Calculated properties

According to rev-vdW-DF2, Sc(cyclo[C(CH2)CHCHCHCH]) adsorbed on Sc/Si-terminated ScSi(010) (axes c < a < b) (remark: the program warned about an electronic state) has a shortest bond from adsorbate Sc to surface Si of 2.61 Å, a shortest bond from adsorbate Sc to surface Sc of 3.22 Å, a shortest bond from adsorbate C to surface Sc of 2.44 Å, a shortest bond from adsorbate H to surface Sc of 2.27 Å, a longest Sc-C bond length within the adsorbate of 2.60 Å and a longest C-C bond length within the adsorbate of 1.47 Å.